When Cu5 Ni1 Pt2 in No. 139 (biaxially strained by -1% in the (100) plane) is calculated with GGA-PBEsol, the atomic volume is 12.1 Å3/atom.